Simulation summary

cubic Rh₃Pt (Pm-3m), neutral Pt monovacancy (V_Pt), 32-atom cell, Pt-rich by DFT-HSE06 (remark: doubtful: it includes the strain energy of another functional's geometry) → energy of formation 2.29 eV
Pt2SSe3, neutral Pt vacancy (next to 2 S and 4 Se) in a sheet, 24-atom cell, from the pure elements by DFT-r2SCAN → energy of formation 3.88 eV
Sc2Hf2Zr (R-3m), neutral Zr-on-Sc antisite, 35-atom cell, from the pure elements by vdW-DF2 (remark: doubtful: it includes the strain energy of another functional's geometry) → energy of formation -0.05 eV
trigonal CdHgZnTe₃ (P3m1), neutral Te monovacancy (V_Te) (site 6 of 6), 36-atom cell, from the pure elements by DFT (LDA) (remark: doubtful: it includes the strain energy of another functional's geometry) → energy of formation 2.84 eV
CoCuSn2 (P-6m2), neutral Sn vacancy (next to 6 Co), 32-atom cell, from the pure elements by DFT (LDA) (remark: doubtful: it includes the strain energy of another functional's geometry) → energy of formation 3.81 eV
monoclinic GaAl₃As₂P₂ (Pm), neutral As monovacancy (V_As) (next to 4 Al), 32-atom cell, from the pure elements by PBEsol+D3(BJ) (remark: doubtful: it includes the strain energy of another functional's geometry) → energy of formation 4.06 eV
monoclinic Bi₃SbSTe₅ (Cm), neutral Bi monovacancy (V_Bi) (site 2 of 3), 30-atom cell, from the pure elements by r2SCAN+D3(BJ) → energy of formation 2.57 eV
tetragonal Sr₃CaAg₄ (P4/mmm), neutral Sr monovacancy (V_Sr) (site 1 of 3), 32-atom cell, from the pure elements by DFT-PBEsol → energy of formation 1.54 eV
rhombohedral GaAl₇As₄Sb₄ (R3), neutral antisite Al on the Sb sublattice (Al_Sb) (next to 4 Al), 32-atom cell, from the pure elements by DFT-PBEsol → energy of formation 1.70 eV
α-KLuW₂O₈, neutral K self-interstitial (Kᵢ), 24-atom cell, from the pure elements by AM05 (remark: doubtful: it includes the strain energy of another functional's geometry) → energy of formation 2.27 eV
orthorhombic Ca₂PdCuAl₄ (Amm2), neutral Al monovacancy (V_Al) (12-fold site), 32-atom cell, from the pure elements by DFT-r2SCAN → energy of formation 1.96 eV
tetragonal Ti₈PdNi₃ (P4/mmm), neutral antisite Pd on the Ti sublattice (Pd_Ti) (site 2 of 4), 48-atom cell, from the pure elements by BEEF-vdW (remark: doubtful: it includes the strain energy of another functional's geometry) → energy of formation 0.18 eV
triclinic LaPdAuSn₂ (P-1), neutral antisite Pd on the Au sublattice (Pd_Au), 30-atom cell, from the pure elements by MACE-MPA-0 (machine-learned potential) (remark: doubtful) → energy of formation -0.42 eV
Sc3In2GaN6 (P-3m1), neutral Sc vacancy (site 2 of 2), 36-atom cell, from the pure elements by DFT-PBEsol (remark: doubtful) → energy of formation 9.70 eV
Ba3Ga2 (P4/mbm), neutral Ga interstitial, 30-atom cell, Ba-rich by PET-OMat-S (machine-learned potential) → energy of formation 0.48 eV
trigonal CaZnGe (P31m), neutral antisite Zn on the Ge sublattice (Zn_Ge) (3-fold site), 27-atom cell, from the pure elements by TM (remark: doubtful: it includes the strain energy of another functional's geometry) → energy of formation 1.55 eV
trigonal AuCu₇Sn₈ (P-3m1), neutral Sn monovacancy (V_Sn) (site 2 of 4), 48-atom cell, from the pure elements by r2SCAN+D3(BJ)-ATM+SOC (remark: doubtful: it includes the strain energy of another functional's geometry) → energy of formation 1.73 eV
trigonal Ta₅VCN₅ (P3m1), neutral Ta monovacancy (v_Ta) (site 2 of 5), 48-atom cell, from the pure elements by DFT-r2SCAN → energy of formation 3.75 eV
tetragonal La₂AgSi₂ (P4/mbm), neutral antisite Ag on the Si sublattice (Ag_Si), 30-atom cell, from the pure elements by DFT-HSE06 (remark: doubtful: it includes the strain energy of another functional's geometry) → energy of formation 1.32 eV
monoclinic Pb₄SnS₅ (C2/m), neutral Pb monovacancy (V_Pb) (site 1 of 2), 30-atom cell, from the pure elements by DFT (LDA) (remark: doubtful: it includes the strain energy of another functional's geometry) → energy of formation 1.81 eV
cubic CaAuCu₄ (F-43m), neutral Au monovacancy (V_Au), 24-atom cell, from the pure elements by DFT-r2SCAN → energy of formation 1.69 eV
tetragonal La₂Rh₃AuSb₄ (P-4m2), neutral antisite Au on the Sb sublattice (Au_Sb) (site 3 of 3), 30-atom cell, from the pure elements by PET-OMat-S (machine-learned potential) → energy of formation 1.35 eV
Ga8P6AsSb (Amm2), neutral P vacancy (site 3 of 3), 32-atom cell, from the pure elements by DFT-r2SCAN → energy of formation 3.79 eV
monoclinic SrTaNO₂ (Pm), neutral Ta monovacancy (V_Ta) (next to 3 N and 3 O), 30-atom cell, from the pure elements by MACE-MPA-0 (machine-learned potential) → energy of formation 7.15 eV
KLaIn2Cl6 (R3), neutral H interstitial, 30-atom cell, from the pure elements by DFT-HSE06 → energy of formation 1.64 eV
orthorhombic In₄Se₃S (Pmm2), neutral Li interstitial defect (Liᵢ), 32-atom cell, from the pure elements by r2SCAN+D3(BJ) (remark: doubtful) → energy of formation -0.66 eV
monoclinic La₆PtSe₅ (C2/m), neutral Se monovacancy (V_Se) (site 3 of 3), 36-atom cell, from the pure elements by DFT-HSE06 (remark: doubtful: it includes the strain energy of another functional's geometry) → energy of formation 4.98 eV
tetragonal Ti₅Al₁₁ (P4mm), neutral Ti monovacancy (V_Ti) (site 4 of 5), 32-atom cell, Ti-rich by DFT-r2SCAN → energy of formation 2.01 eV
tetragonal Hf₃Pd₁₂Ag (P4/mmm), neutral antisite Ag on the Hf sublattice (Ag_Hf) (site 1 of 2), 32-atom cell, from the pure elements by DFT-PBEsol → energy of formation 3.77 eV
tetragonal MgRh₂Ni (I-4m2), neutral N interstitial defect (Nᵢ), 32-atom cell, from the pure elements by SOGGA (remark: doubtful: it includes the strain energy of another functional's geometry) → energy of formation -0.15 eV
rhombohedral Ca₄Pd₂Au (R-3m), neutral Pd monovacancy (V_Pd), 28-atom cell, from the pure elements by WC (remark: doubtful: it includes the strain energy of another functional's geometry) → energy of formation 1.79 eV
Hf3GeO8 (P2/m), neutral Hf vacancy (site 1 of 2), 24-atom cell, from the pure elements by DFT-r2SCAN → energy of formation 17.44 eV